Relaxed structures from a DFT study of these cases:
- N on O's site with added F near the interface of amorphous SiO2 on amorphous InGaZnO4
- N on O's site near the interface of amorphous SiO2 on amorphous InGaZnO4

They can include metastable forms and reference structures, such as a clean host or a free molecule. Learned potentials proposed many of the starting structures, and made any amorphous part.

A periodic cell (Ga20In20NO149Si35Zn20, charge +6, net moment 1 μB), relaxed in HSE06:
245
Lattice="11 0 0 0 11 0 0 0 26.3236" pbc="T T T"
Si 9.368 10.066 0.094
O 7.715 10.154 0.216
O 10.068 0.525 0.337
Zn 8.868 2.072 0.361
Zn 0.471 5.839 0.351
O 6.751 2.007 0.497
O 1.904 2.484 0.518
Ga 6.262 0.251 0.58
O 1.495 7.604 0.576
O 4.617 3.737 0.692
In 5.297 5.887 0.872
O 2.532 10.703 0.873
O 9.592 6.066 0.97
O 6.653 7.492 1.029
O 9.943 9.043 1.225
In 0.862 0.911 1.409
O 9.051 3.361 1.796
Zn 2.84 3.654 1.806
In 8.563 7.526 1.865
Ga 0.746 8.616 2.032
O 1.052 4.806 2.051
Zn 3.919 9.979 2.109
O 5.7 10.922 2.298
Ga 10.593 3.75 2.634
O 4.341 5.69 2.71
O 2.588 8.64 2.915
O 0.612 10.369 2.929
O 8.64 0.691 3.038
O 0.378 2.126 3.045
Zn 7.907 2.445 2.995
O 10.771 7.611 3.294
O 3.315 2.661 3.411
Zn 7.349 10.357 3.376
O 7.874 8.497 3.596
O 6.264 3.017 3.732
Zn 0.641 5.922 3.673
Zn 3.617 7.199 3.741
Ga 5.408 4.657 3.804
In 4.993 1.422 3.85
O 6.961 5.648 3.884
O 3.718 10.765 3.96
Ga 2.011 10.16 4.147
In 10.315 0.769 4.298
O 10.178 4.652 4.28
O 2.198 6.249 4.841
Zn 6.674 7.359 4.793
In 9.565 8.344 4.886
O 6.431 0.151 4.999
Ga 2.429 2.292 4.984
O 4.896 7.988 5.218
O 1.388 0.767 5.27
In 8.249 4.865 5.309
Zn 4.936 9.946 5.28
O 9.239 2.275 5.437
O 4.567 4.667 5.439
O 1.695 9.223 5.663
O 9.438 10.289 5.656
O 4.063 1.921 5.94
O 1.604 3.684 5.906
O 8.285 6.933 5.939
Zn 10.669 3.583 6.008
Ga 1.577 7.5 6.066
Ga 2.923 5.033 6.207
In 7.883 0.925 6.342
O 10.814 7.348 6.258
Ga 5.174 3.339 6.691
O 6.901 4.061 6.797
O 3.91 10.199 6.958
O 9.412 4.731 7.196
Zn 4.277 8.214 7.168
In 1.728 10.692 7.216
O 2.797 6.765 7.303
O 6.025 1.667 7.474
Ga 9.631 6.627 7.471
O 3.662 4.051 7.722
Zn 9.648 9.915 7.693
Ga 4.452 0.741 7.75
O 10.936 0.228 8.012
O 7.627 10.543 8.051
O 8.598 2.016 8.292
Ga 7.979 3.78 8.299
O 8.95 8.16 8.307
O 2.779 1.236 8.548
O 5.557 5.763 8.531
O 1.777 9.103 8.602
Ga 2.508 3.071 8.71
O 0.085 6.202 8.736
O 5.474 8.481 8.655
Ga 7.301 8.816 8.74
O 0.687 3.248 8.89
Ga 6.961 1.097 9.122
Zn 10.378 1.654 9.113
In 1.802 7.177 9.201
N 5.048 6.362 9.395
O 5.108 0.457 9.613
Ga 10.747 4.653 9.63
O 6.712 3.089 9.697
O 8.877 4.7 9.825
O 3.938 6.292 9.886
Zn 1.188 9.684 10.339
O 3.424 3.216 10.443
In 5.137 9.54 10.546
O 7.192 8.925 10.587
O 7.779 0.646 10.758
O 10.57 10.547 10.784
In 3.298 1.072 10.871
Zn 5.293 3.804 10.898
O 10.063 2.357 11.133
O 1.49 7.86 11.159
O 3.095 10.029 11.153
In 8.005 2.579 11.304
O 0.524 4.9 11.303
O 6.346 5.561 11.278
Ga 8.187 5.594 11.358
In 8.668 9.957 11.573
Zn 2.056 3.757 11.725
O 1.548 1.703 11.928
O 9.114 7.038 11.904
Ga 10.888 0.94 12.011
O 4.858 8.166 12.232
O 6.055 2.544 12.352
In 0.281 6.778 12.448
O 5.619 10.753 12.465
O 8.335 4.158 12.614
Ga 5.491 6.461 12.607
Zn 10.383 3.821 12.652
O 3.797 1.496 12.982
O 4.303 5.222 13.039
In 2.786 8.786 12.956
Si 5.365 1.224 13.108
O 9.963 10.876 13.26
O 2.234 6.802 13.546
O 2.175 4.085 13.643
Ga 5.832 9.159 13.556
O 7.657 9.505 13.598
Zn 8.671 7.758 13.711
O 10.546 8.337 13.704
O 10.514 5.406 13.789
O 1.441 10.184 13.781
O 10.996 2.417 13.965
Si 3.014 5.434 14.025
In 2.111 1.986 14.136
O 6.496 7.154 14.065
Si 10.91 9.835 14.162
O 8.52 1.902 14.305
In 6.993 3.294 14.281
Zn 7.695 0.168 14.627
O 6.036 1.354 14.557
O 4.288 9.285 14.577
Si 9.845 2.405 15.109
O 6.439 4.836 15.343
Si 9.933 5.396 15.273
O 8.615 6.418 15.277
Si 6.959 6.321 15.457
O 9.392 3.895 15.582
O 3.467 5.559 15.559
O 10.384 9.98 15.692
O 2.239 1.99 16.09
Si 4.248 9.679 16.194
O 10.188 1.468 16.345
O 0.074 5.839 16.257
O 5.667 10.445 16.398
O 2.95 10.537 16.521
O 8.094 10.953 16.596
O 6.559 7.129 16.762
Si 9.747 10.972 16.796
O 4.42 3.659 17.081
Si 3.604 5.051 17.105
O 4.288 8.372 17.094
Si 2.605 0.96 17.261
Si 6.654 0.234 17.413
O 6.37 1.823 17.446
O 2.105 4.951 17.7
Si 0.614 5.583 17.758
Si 5.34 7.396 17.837
O 4.514 6.033 18.022
O 3.921 1.353 18.119
Si 5.017 2.533 18.067
O 1.412 0.822 18.312
O 10.118 10.662 18.3
O 0.599 7.072 18.366
O 10.585 4.583 18.49
O 6.686 10.588 18.857
Si 0.059 0.703 19.164
O 10.203 2.065 19.221
O 5.995 8.068 19.156
O 5.377 3.139 19.506
O 2.655 8.164 19.619
Si 10.341 3.583 19.741
Si 1.205 7.47 19.796
Si 6.036 9.536 19.907
O 4.5 9.896 20.246
O 3.11 4.046 20.474
O 0.361 0.139 20.623
O 9.011 4.027 20.564
O 1.383 6.101 20.611
O 0.259 8.508 20.58
O 0.626 3.608 20.701
Si 4.676 3.863 20.766
Si 3.421 8.87 20.861
O 5.279 5.348 20.988
Si 1.765 4.636 21.122
O 6.848 9.688 21.276
Si 0.738 9.803 21.437
O 4.111 7.699 21.743
O 2.329 9.686 21.727
O 4.86 2.981 22.105
Si 5.04 6.448 22.14
Si 8.732 3.992 22.153
O 7.428 3.138 22.537
O 6.491 7.017 22.497
O 1.903 4.793 22.723
O 6.154 0.829 22.817
O 10.073 3.423 22.844
O 8.571 5.461 22.841
O 8.966 8.079 22.815
O 10.974 9.826 22.843
Si 6.875 10.383 22.753
Si 6.066 2.417 23.01
O 8.449 10.644 23.089
Si 7.932 6.903 23.169
O 4.343 5.69 23.428
Si 9.522 9.485 23.403
O 6.21 9.417 23.842
Si 2.884 5.172 23.92
Si 10.498 3.472 24.385
O 0.696 2.4 24.573
O 5.72 2.778 24.578
O 2.951 3.803 24.817
O 2.284 6.41 24.825
O 7.704 6.91 24.796
O 2.93 1.004 24.929
O 9.704 9.388 25.014
O 10.807 4.937 25.056
O 2.726 9.196 25.086
Si 2.171 2.438 25.226
O 9.083 3.16 25.17
In 6.286 8.429 25.538
In 8.671 5.229 25.661
Si 2.693 7.693 25.738
Si 3.249 10.614 25.709
Si 5.894 3.255 26.103
O 4.846 10.406 26.078
O 6.752 4.641 26.245
O 4.242 7.426 26.225

A periodic cell (Ga20In20O150Si35Zn20), relaxed in r2SCAN:
245
Lattice="11 0 0 0 11 0 0 0 26.3236" pbc="T T T"
O 6.725 4.568 0.057
O 4.593 10.351 0.111
O 7.613 10.099 0.226
Si 9.281 10.117 0.172
O 6.609 1.928 0.381
Zn 0.47 5.8 0.506
O 9.824 0.609 0.572
Zn 8.652 2.176 0.642
O 1.862 2.484 0.62
O 4.461 3.76 0.576
O 1.523 7.509 0.609
Ga 6.142 0.196 0.688
O 1.919 10.435 0.767
In 5.302 5.838 1.005
O 9.597 6.104 1.052
O 6.688 7.441 1.155
O 9.967 9.083 1.219
In 0.755 0.951 1.577
Zn 2.858 3.685 1.95
O 8.934 3.458 2.03
Ga 0.864 8.744 2.018
In 8.652 7.564 2.06
O 1.037 4.818 2.166
O 5.972 10.888 2.452
O 4.245 5.55 2.743
Zn 4.548 9.493 2.714
Ga 10.537 3.826 2.816
O 2.595 8.638 2.896
O 5.98 3.09 3.103
O 0.624 10.406 3.115
O 0.303 2.196 3.15
O 10.827 7.63 3.271
O 3.2 2.532 3.426
Zn 7.835 2.828 3.521
O 8.113 8.688 3.679
Zn 7.551 10.528 3.674
Ga 5.542 4.719 3.832
Zn 0.734 5.995 3.813
Zn 3.535 7.11 3.756
In 5.028 1.412 3.924
O 7.067 5.795 3.928
O 8.613 1.11 3.952
O 3.836 10.717 4.052
O 5.067 8.252 4.159
Ga 2.151 10.104 4.209
O 10.212 4.771 4.435
In 10.603 0.817 4.617
Zn 6.726 7.587 4.79
O 2.261 6.279 4.98
In 9.807 8.35 5.039
O 6.406 0.197 5.138
Ga 2.57 2.354 5.135
O 1.642 0.754 5.369
O 7.311 3.3 5.521
O 4.704 4.662 5.461
In 8.269 5.246 5.634
Zn 5.218 9.73 5.589
O 1.765 9.131 5.734
O 9.822 10.232 5.749
O 4.254 2.028 5.916
O 1.828 3.754 6.116
O 8.212 7.41 6.129
O 10.119 2.093 6.2
Zn 10.864 3.888 6.189
In 7.973 1.295 6.256
Ga 3.173 5.079 6.417
Ga 1.655 7.444 6.391
O 10.867 7.146 6.464
Ga 5.559 3.365 6.561
O 5.681 8.229 6.949
O 4.023 10.318 7.015
O 6.575 5.755 7.053
O 9.517 4.835 7.332
In 1.939 10.672 7.257
O 2.943 6.633 7.447
O 6.155 1.867 7.52
Zn 9.602 10.124 7.695
Ga 4.619 0.876 7.769
Zn 4.02 8.47 7.808
O 7.852 10.863 7.838
O 3.932 4.07 7.947
O 6.551 4.541 7.851
Ga 7.03 7.519 7.965
Ga 9.978 6.808 8.127
Zn 10.576 1.804 8.179
O 0.255 0.035 8.321
O 2.892 1.303 8.384
O 8.724 2.208 8.41
Ga 8.242 3.956 8.615
O 2.243 8.836 8.617
Ga 2.587 3.057 8.715
O 9.999 8.587 8.826
O 0.765 3.251 8.89
O 8.277 6.541 8.932
Ga 7.19 1.149 9.12
O 0.504 6.189 9.068
O 5.295 0.534 9.53
Zn 5.24 4.19 9.621
O 6.867 8.653 9.56
Zn 0.687 9.434 9.749
O 6.82 3.056 9.824
Ga 10.946 4.612 9.814
In 2.422 6.96 9.775
O 9.142 4.541 10.149
O 3.434 3.231 10.437
O 6.012 5.828 10.491
In 8.723 9.132 10.512
O 7.632 0.366 10.846
In 5.757 9.864 10.806
Ga 7.907 5.836 10.866
O 10.435 10.338 10.87
In 3.745 1.247 11.154
O 1.402 8.173 11.288
O 3.717 10.22 11.325
O 9.804 2.369 11.44
O 0.653 4.874 11.499
Ga 4.61 6.505 11.478
In 7.704 2.551 11.643
O 9.047 7.155 11.578
Ga 10.758 0.859 11.823
Zn 2.095 3.617 11.789
O 1.5 1.634 11.969
O 5.611 2.022 12.176
O 4.894 8.17 12.291
O 7.603 4.57 12.393
O 7.392 9.265 12.38
In 0.271 6.832 12.474
Zn 10.309 3.831 12.618
In 2.788 8.993 12.821
Zn 7.968 0.068 13.043
O 4.475 5.408 13.047
Zn 8.505 7.881 13.333
O 2.231 6.743 13.444
O 9.946 10.989 13.359
O 3.656 1.064 13.484
Si 5.237 1.394 13.666
O 2.373 3.997 13.666
O 10.131 5.483 13.669
O 10.368 8.343 13.667
Ga 5.8 9.059 13.731
O 6.055 10.952 13.742
O 8.19 1.958 13.783
In 6.191 4.261 13.891
O 1.355 10.153 13.871
Si 3.071 5.443 13.967
O 10.813 2.576 14.089
In 1.842 1.843 14.165
Si 10.797 9.832 14.153
O 7.019 7.961 14.62
O 5.546 2.534 14.738
O 4.104 9.112 14.656
Si 9.371 2.383 14.832
Si 9.747 5.297 15.233
O 8.963 3.881 15.381
O 6.31 5.507 15.448
O 3.443 5.597 15.535
O 8.772 6.493 15.733
O 10.266 9.925 15.692
Si 7.168 6.786 15.776
O 9.58 1.434 16.119
O 0.114 5.361 16.086
O 1.982 1.937 16.156
Si 4.048 9.648 16.208
O 5.316 10.632 16.37
O 2.716 10.443 16.631
Si 9.423 10.915 16.646
O 7.834 10.63 16.654
O 4.434 3.666 17.041
Si 3.635 5.057 17.049
O 6.716 7.385 17.203
O 4.274 8.431 17.232
Si 2.446 0.925 17.286
Si 6.474 0.138 17.362
O 6.323 1.743 17.538
Si 0.609 5.387 17.611
O 2.147 4.892 17.699
Si 4.957 2.496 18.006
O 4.512 6.033 18.014
Si 5.298 7.438 17.986
O 3.787 1.385 18.092
O 9.965 10.708 18.147
O 0.521 6.914 18.181
O 1.326 0.816 18.443
O 10.603 4.475 18.495
O 6.366 10.48 18.842
Si 10.875 0.65 19.086
O 10.043 2.023 19.246
O 5.269 3.136 19.469
O 5.71 7.997 19.465
Si 1.025 7.344 19.645
O 2.499 8.021 19.582
Si 10.301 3.518 19.755
Si 5.775 9.544 20
O 0.036 8.394 20.385
O 4.229 9.885 20.356
O 3.044 4.138 20.492
O 0.069 0.012 20.551
O 9.018 4.035 20.622
O 1.125 6.017 20.554
O 0.586 3.477 20.736
Si 4.613 3.879 20.722
Si 3.202 8.75 20.853
O 5.271 5.344 20.982
Si 1.647 4.61 21.121
Si 0.472 9.663 21.311
O 6.59 9.752 21.375
O 2.043 9.515 21.673
O 3.898 7.596 21.77
O 4.79 2.978 22.056
Si 8.675 3.982 22.198
Si 4.916 6.402 22.151
O 7.375 3.082 22.503
O 6.314 7.042 22.607
O 1.768 4.815 22.718
O 10.753 9.704 22.738
O 8.424 5.465 22.815
O 5.985 0.855 22.947
O 8.756 8.084 22.941
Si 6.682 10.399 22.867
Si 5.972 2.458 23.019
O 9.981 3.438 22.98
O 8.275 10.658 23.121
Si 7.764 6.864 23.259
O 4.25 5.552 23.39
Si 9.35 9.505 23.453
Si 2.793 5.066 23.925
O 6.061 9.454 24.006
O 5.643 2.947 24.534
Si 10.401 3.42 24.538
O 0.57 2.306 24.702
O 2.828 3.657 24.738
O 2.271 6.305 24.857
O 7.578 6.822 24.881
O 9.666 9.555 25.037
O 2.833 0.902 25.077
O 2.752 9.069 25.091
O 10.763 4.883 25.187
Si 2.073 2.346 25.336
O 8.989 3.125 25.328
In 6.225 8.394 25.691
In 8.619 5.212 25.848
Si 2.702 7.584 25.775
Si 3.022 10.482 25.893
Si 5.785 3.246 26.115
O 4.272 7.315 26.219
